First-principles data

We ran Boltzmann equation in PET-MAD, on a structure that the potential relaxed and DFT didn't on BaMgNiPtO6 (space group P-31m) (temperature: 300) and found that its wave-like tunneling fraction of κL at 300 K from the Boltzmann transport equation with a machine learning potential is 2.30 %, its four-phonon scattering fraction for heat-carrying phonons at 300 K (BTE, MLIP) is 3.0 %, its Λ at κ_cum/κL = 0.5 (MLP-based phonon BTE, 300 K) is 22.4 nm, its κL along a at 300 K (MLIP, BTE) is 14.13 W/(m·K), its κL along b at 300 K (BTE, MLIP) is 14.13 W/(m·K) and its lattice thermal conductivity κL in the c direction at 300 K from the phonon BTE with a machine learning interatomic potential is 3.34 W/(m·K).
When LaCuPO (space group P4/nmm) is calculated with r2SCAN+rVV10, the mass density is 6.15 g cm⁻³, the ΔE vs. competing phases is 32 meV per atom, the crystal binding energy relative to isolated atoms is 5.67 eV per atom and the density of states at the Fermi energy is 0.37 per eV per atom.
When Sc2CO (space group R-3m) is calculated with TASK, the calculated TASK lowest direct band gap minus fundamental band gap is 0.58 eV.
When Hf6N5 (space group C2/m) is calculated with DFT-r2SCAN, the cell volume per atom is 12.6 Å^3/atom.